r2SCAN + spin-orbit coupling run on C₅H₈O₃S in P-1, No. 2 finished: hole-band spin splitting = 0.00 meV, k-linear spin-splitting coefficient of the valence band = 0.00 eV Å, conduction-band spin splitting = 0.00 meV, conduction band spin splitting parameter α_c = 0.00 eV Å
r2SCAN + spin-orbit coupling run on RbInThCl6 in P-31c finished: hole-band spin splitting = 0.00 meV, k-linear spin-splitting coefficient of the valence band = 0.00 eV Å, conduction-band spin splitting = 0.00 meV, conduction band spin splitting parameter α_c = 0.00 eV Å
r2SCAN+rVV10 run on ScTeCl in Pmmn, No. 59 finished: mean atomic volume = 28.6 Å^3/atom
r2SCAN run on FeBe5 in F-43m (remark: metallic, and in good metals electrons carry most of the heat) finished: B/G ratio = 1.00, longitudinal sound velocity v_L = 9.45 km/s, transverse wave speed c_T = 6.18 km/s, average sound speed v_avg = 6.78 km/s, Debye temperature (Θ_D) = 991 K, κ_L,min = 2.9 W/(m·K)
r2SCAN run on Rh₆TiZr in P6₃/mmc, No. 194 finished: average partial charge on zirconium by Bader partitioning = 1.73 e, average partial charge on titanium by Bader partitioning = 1.55 e, average partial charge on rhodium by Bader partitioning = -0.55 e
r2SCAN run on Ga₃Na₃Te₂O₁₂ in Ia-3d, No. 230 finished: B_0 = 114 GPa
r2SCAN run on InPtBiO₆ in P4₂nm, No. 102 finished: orbital-resolved DOS at E_F for Bi 6s (eV⁻¹ per Bi atom) = 0.002, orbital-resolved DOS at E_F for Bi 6p (eV⁻¹ per Bi atom) = 0.00, orbital-resolved DOS at E_F for Pt 5d (eV⁻¹ per Pt atom) = 0.12, orbital-resolved DOS at E_F for In 5s (eV⁻¹ per In atom) = 0.00, orbital-resolved DOS at E_F for In 5p (eV⁻¹ per In atom) = 0.001, orbital-resolved DOS at E_F for O 2p (eV⁻¹ per O atom) = 0.038
r2SCAN run on RhScP in Pnma, No. 62 finished: unscreened free-electron (Drude) plasma energy = 2.92 eV, lowest of the three principal unscreened plasma energies = 2.06 eV, lowest plasmon energy = 20.07 eV, fraction of incident sunlight absorbed by an opaque specimen = 52 %, visible light transmission (VLT) through a 10 nm film = 27 %, width of the hyperbolic region = 0.00 eV
r2SCAN run on Cu₂MgYGe₂ in P-3m1, No. 164 finished: volume-normalized absorption cross section of a small nanosphere in water (400–700 nm) = 14 μm²/μm³, volume-normalized absorption cross section of a small nanosphere in water (700–1350 nm) = 8.9 μm²/μm³
r2SCAN run on Pd₁₂FeMn₃ in P4/mmm, No. 123 finished: net magnetization = 0.95 T, spin polarization P at the Fermi energy = -48 %
GW (G₀W₀@r2SCAN) run on ZnMgSe₂ in P-4m2, No. 115 finished: calculated E_g^dir = 3.58 eV, quasiparticle residue at the top of the valence band = 0.78, renormalisation factor Z at the conduction-band minimum = 0.81, calculated fundamental gap including spin–orbit effects = 3.46 eV, calculated SOC-corrected minimum direct gap = 3.46 eV
r2SCAN run on C13H7ClF3NO2S in P-1 finished: r2SCAN band gap before spin-orbit correction = 2.21 eV
r2SCAN+rVV10 run on Zn₂Ba₃Sb₂As₂ in C2/m, No. 12 finished: reflectivity at 450 nm = 42 %, reflectivity at 550 nm = 42 %, reflectivity at 633 nm = 38 %, reflectivity at 650 nm = 37 %
r2SCAN run on Rh₁₂FeB₆ in Im-3, No. 204 finished: ω_p = 3.05 eV, RMS Fermi velocity = 3.02 ×10⁵ m/s, interconnect figure of merit ρλ = 17.8 ×10⁻¹⁶ Ω m², transport spin polarisation = 23 %
r2SCAN+rVV10 shifted to the HSE06 gap run on PdY₂Te₃ in Pnma, No. 62 finished: real part of the refractive index for E ∥ a at 589 nm = 4.39, refractive index n_b at 589 nm = 3.81, refractive index n_c at 589 nm = 4.07
r2SCAN run on TaPmCa₂O₆ in Pc, No. 7 finished: shortest Ta–O bond length = 1.98 Å, shortest Ca–O bond length = 2.25 Å, shortest Pm–O bond length = 2.31 Å